crystal	space group	case	functional	remark	result
SrVP2O8	C2/m	neutral Sr vacancy, 48-atom cell	PBEsol	-	net magnetic moment of the simulation cell (spin only) 2 μB; largest local magnetic moment (spin contribution) 0.506 μB
alpha-Cu3V2O8	P-1	Mn substituting for Cu (4-fold site), 1 in 6	vdW-DF-C09	-	net magnetic moment of the simulation cell (spin only) 2 μB; largest local magnetic moment (spin contribution) 3.508 μB
monoclinic Rb2KTlI4	P2/m, monoclinic	neutral I vacancy (V_I) (next to 1 K, 3 Rb and 2 Tl), 32-atom host supercell	LDA	-	net magnetic moment of the simulation cell (spin only) 1 μB; largest local magnetic moment (spin contribution) 0.345 μB
orthorhombic Mg3V2O8 (magnesium orthovanadate)	Cmce, orthorhombic	Sb replacing Mg (Sb_Mg) (site 2 of 2), substituted fraction x = 1/6	EV93	-	net magnetic moment of the simulation cell (spin only) 0.989 μB; largest local magnetic moment (spin contribution) 0.482 μB
monoclinic Na2ScCrSe4	P2/m, monoclinic	S replacing Se (S_Se) (next to 1 Cr, 3 Na and 2 Sc), substituted fraction x = 1/16	PBEsol	-	net magnetic moment of the simulation cell (spin only) 12 μB; largest local magnetic moment (spin contribution) 2.919 μB
tetragonal Ba3Hf2O7	I4/mmm, tetragonal	Sc replacing Hf (Sc_Hf), substituted fraction x = 1/4	r2SCAN	doubtful	net magnetic moment of the simulation cell (spin only) 1 μB
trigonal CsLaPbF6	P3, trigonal	neutral F vacancy (V_F) (8-fold site), 27-atom host supercell	r2SCAN	-	net magnetic moment of the simulation cell (spin only) 1 μB; largest local magnetic moment (spin contribution) 0.119 μB
KMgCuS2	P-1	Bi substituting for S, 1 in 12	LDA	-	net magnetic moment of the simulation cell (spin only) 1 μB; largest local magnetic moment (spin contribution) 0.413 μB
orthorhombic SrAl2S4 (strontium thioaluminate)	Cccm, orthorhombic	neutral Sr vacancy (V_Sr), 28-atom host supercell	SOGGA	-	net magnetic moment of the simulation cell (spin only) 1.991 μB; largest local magnetic moment (spin contribution) 0.351 μB
GaAl3BAs5	R3m	Zn substituting for Ga, 1 in 4	r2SCAN	doubtful: the moment doesn't fit the electron count, so bands are partly filled on this k-mesh	net magnetic moment of the simulation cell (spin only) 0.556 μB; largest local magnetic moment (spin contribution) 0.044 μB
rhombohedral Na2ScAgF6	R3, rhombohedral	O replacing F (O_F) (4-fold site), substituted fraction x = 1/24	PBEsol	-	net magnetic moment of the simulation cell (spin only) 1 μB; largest local magnetic moment (spin contribution) 0.379 μB
triclinic AsNbO4	P-1, triclinic	Si replacing As (Si_As), substituted fraction x = 1/6	r²SCAN+rVV10	-	net magnetic moment of the simulation cell (spin only) 1 μB; largest local magnetic moment (spin contribution) 0.126 μB
orthorhombic ordered In0.6Al0.4N	Imm2, orthorhombic	neutral In vacancy (V_In) (site 2 of 2), 30-atom host supercell	PBEsol	-	net magnetic moment of the simulation cell (spin only) 3 μB; largest local magnetic moment (spin contribution) 0.550 μB
orthorhombic barium disilicide	-	Ti replacing Ba (Ti_Ba) (9-fold site), substituted fraction x = 1/8	EV93	-	net magnetic moment of the simulation cell (spin only) 1.998 μB; largest local magnetic moment (spin contribution) 1.432 μB
HfO2	P42/nmc	Gd substituting for Hf, 1 in 8	r2SCAN	-	net magnetic moment of the simulation cell (spin only) 6 μB; largest local magnetic moment (spin contribution) 6.816 μB
hexagonal Sr4OCl6 (strontium oxychloride)	P63mc, hexagonal	neutral Cl vacancy (V_Cl) (4-fold site), 44-atom host supercell	LDA	doubtful: a missing or small moment may come from starting with too little spin, or none	net magnetic moment of the simulation cell (spin only) 0.000 μB; largest local magnetic moment (spin contribution) 0.000 μB
pyrochlore gadolinium stannate	-	vanadium replacing Sn, substituted fraction x = 1/8	PBEsol	-	net magnetic moment of the simulation cell (spin only) 57 μB; largest local magnetic moment (spin contribution) 6.857 μB
rhombohedral BaFe2P2O8	R-3, rhombohedral	As replacing P (As_P), substituted fraction x = 1/8	vdW-DF-cx	-	net magnetic moment of the simulation cell (spin only) 32 μB; largest local magnetic moment (spin contribution) 3.560 μB
stannite Cu2CdGeSe4	I-42m	Bi substituting for Cd, 1 in 5	LDA	doubtful: the moment doesn't fit the electron count, so bands are partly filled on this k-mesh	net magnetic moment of the simulation cell (spin only) 0.624 μB; largest local magnetic moment (spin contribution) 0.181 μB
triclinic HfTi2O6	P1, triclinic	neutral O vacancy (V_O) (site 3 of 6), 36-atom host supercell	PBEsol	doubtful: two programs disagree under PBEsol	net magnetic moment of the simulation cell (spin only) 2 μB
wolframite InTaO4	P2/c	Pt substituting for Ta, 1 in 4	TM	-	net magnetic moment of the simulation cell (spin only) 1 μB; largest local magnetic moment (spin contribution) 0.363 μB
gamma-tellurium dioxide	-	Co replacing Te (Co_Te), substituted fraction x = 1/8	PBEsol	-	net magnetic moment of the simulation cell (spin only) 5.001 μB; largest local magnetic moment (spin contribution) 2.912 μB
cubic Cs2CdNiF6	Fm-3m, cubic	Ga replacing Cd (Ga_Cd), substituted fraction x = 1/4	PBEsol+U	not the ground state; doubtful: the moment doesn't fit the electron count, so bands are partly filled on this k-mesh	net magnetic moment of the simulation cell (spin only) 7.25 μB; largest local magnetic moment (spin contribution) 1.787 μB
cubic PuBi (plutonium monobismuthide)	Fm-3m, cubic	W replacing Pu (W_Pu), substituted fraction x = 1/16	BEEF-vdW	doubtful	net magnetic moment of the simulation cell (spin only) 78.65 μB